{"compound": "Ag2CoSiTe4", "space_group": "I-42m, tetragonal", "method": "mBEEF", "D(E) averaged from about 0.2 eV below to about 0.2 eV above EF [states/eV per atom]": 0.210, "spin polarization around the Fermi energy [%]": -88.26, "largest on-site spin moment [Bohr magnetons]": 2.292}
{"compound": "IrCo5", "space_group": "P-62m, hexagonal", "system": "strained +3.6% in shear between [1-100] and [0001]", "method": "DFT (LDA)", "D(E) averaged from about 0.2 eV below to about 0.2 eV above EF [states/eV per atom]": 1.462, "spin polarization around the Fermi energy [%]": 14.50, "largest on-site spin moment [Bohr magnetons]": 1.448, "E(ε) − E(0) [meV/atom]": 5.392, "shearing stress [GPa]": 4.455}